First-principles data

Compound; Space group; Theory; Result
Cs2TlPb2; C2/c; PBE; "density 5.25 g/cm³; energy above competing phases 26 meV/atom; cohesive energy 2.05 eV/atom"
Hg2FeWO6; C2/m; r2SCAN+U; "density 5.09 g/cm³; energy above competing phases 200 meV/atom"